Calculated properties

We ran r2SCAN+rVV10 on a (100) slab of Ga2Te5 (digallium pentatelluride) [I4/m] and found that its surface energy σ is 0.33 J/m2. We ran r²SCAN on a (110) slab of CdIn2GeN4 [I-42m] and found that its surface energy σ is 1.59 J/m2.